When Ni₂AlSi in P4/mmm is calculated with r²SCAN, the C_abs/V of a small sphere in water (400–700 nm) is 17 μm²/μm³ and the C_abs/V of a small sphere in water (700–1350 nm) is 7.7 μm²/μm³.

We ran r²SCAN on BaYMg₂ in P4/mmm and found that its C_abs/V of a small sphere in water (400–700 nm) is 25 μm²/μm³ and its C_abs/V of a small sphere in water (700–1350 nm) is 8.3 μm²/μm³.

When RhPd₂Sb₄ in C2/m is calculated with r²SCAN, the C_abs/V of a small sphere in water (400–700 nm) is 15 μm²/μm³ and the C_abs/V of a small sphere in water (700–1350 nm) is 4.3 μm²/μm³.

We ran r²SCAN on L21 Ni₂VAl and found that its C_abs/V of a small sphere in water (400–700 nm) is 7.7 μm²/μm³ and its C_abs/V of a small sphere in water (700–1350 nm) is 6.2 μm²/μm³.

When Pd₂PtCu in Cmmm is calculated with r²SCAN, the C_abs/V of a small sphere in water (400–700 nm) is 17 μm²/μm³ and the C_abs/V of a small sphere in water (700–1350 nm) is 2.8 μm²/μm³.

When HfTi4Mn5 in P4/mmm is calculated with r²SCAN, the C_abs/V of a small sphere in water (400–700 nm) is 14 μm²/μm³ and the C_abs/V of a small sphere in water (700–1350 nm) is 7.1 μm²/μm³.

When Zr2VCo2 in Immm is calculated with r²SCAN, the C_abs/V of a small sphere in water (400–700 nm) is 12 μm²/μm³ and the C_abs/V of a small sphere in water (700–1350 nm) is 3.8 μm²/μm³.

We ran r²SCAN on Mg₅In₆Ga in Immm and found that its C_abs/V of a small sphere in water (400–700 nm) is 4.9 μm²/μm³ and its C_abs/V of a small sphere in water (700–1350 nm) is 1.6 μm²/μm³.